crystal & space group & functional & remark & harmonic mean of the directional hole effective masses [mₑ] \\
\hline
Sn3PtS8 & R-3m & vdW-DF & - & 1.853 \\
In2GeSiO7 & Cm, monoclinic & DFT (PBEsol) & doubtful & 2.316 \\